Ba2AuScO4 (No. 123); a learned potential, harmonic, on a structure that the potential relaxed and DFT didn't; wavenumber of the lowest-lying q = 0 optical phonon computed with an ML potential (negative for an unstable mode) 73 1/cm; highest Γ-point phonon frequency without LO-TO splitting (machine-learning potential) 698 1/cm; minimum phonon frequency over cell-doubling q-points with a machine-learned interatomic potential (negative values denote imaginary frequencies) 22 1/cm; imaginary soft-mode frequency from an ML potential (most negative value, 0 if none) 0 1/cm; upper limit of the phonon spectrum predicted by an ML potential 760 1/cm; mean phonon frequency ⟨ω⟩ (MLIP) 263 1/cm
Zr6O (No. 162), (2-1-11) surface; DFT-r2SCAN; surface energy per unit area 1.74 J/m2
ZnSiN2 (zinc silicon nitride) (No. 26); DD-r²SCANH with spin-orbit coupling; theoretical band gap 4.92 eV
Nd2Mn3CuGe4 (P-4m2); DFT-r2SCAN (remark: 4f moments left out); net magnetization 0.00 μB/atom
Gd2Ni2Zn (No. 127), (100) surface; DFT-r2SCAN (remark: perhaps lowered by a distortion); surface energy per unit area 1.26 J/m2
CaLaPd2In4 (Amm2); DFT-r2SCAN; bulk elastic modulus 72 GPa
RbHg(NO3)Br2 (No. 194); r²SCAN+rVV10; mean atomic volume 22.2 Å³ per atom
double perovskite Ba2MgWO6 (Fm-3m), (100) surface; DFT-r2SCAN; surface energy per unit area 1.30 J/m2
MgCd4Te5 (I-4m2); DFT-r2SCAN; G 14 GPa; Young modulus 37 GPa
NaTaO2 (P63/mmc); DFT-HSE06; theoretical band gap 2.35 eV
Ta2NbPd3 (Pmma); DFT-r2SCAN; bulk elastic modulus 217 GPa
Sc3In2Te6 (C2/m), interstitial Cl; r²SCAN+rVV10; relaxation volume of one Cl interstitial 64.9 Å^3; ΔM_tot of the cell on adding one Cl atom 0.00 μB
ReMn2B (No. 63); DFT-r2SCAN; formation energy -0.25 eV atom⁻¹
Pr3SiS2 (No. 71), (103) surface; r²SCAN+rVV10; surface energy per unit area 0.84 J/m2
FeSi-type cobalt monosilicide, isolated Sn solute atom; DFT-r2SCAN; tin heat of solution 1.77 eV; solution enthalpy ΔH_sol of Sn at the solid solubility limit 1.77 eV; Sn impurity relaxation volume Ω_rel 9.7 Å^3
SrCu2O4 (No. 128); DFT-r2SCAN; theoretical band gap 1.24 eV